[a photovoltaic cell's simulation (drift-diffusion, with HSE06's gap and AMSET on r²SCAN's bands)] RhSCl (R-3m): cell efficiency under the laser at 405 nm = 36.6 %, fill factor under the laser at 405 nm = 86 %, short-circuit current per watt under the laser at 405 nm = 327 mA/W, open-circuit voltage under the laser at 405 nm = 1.30 V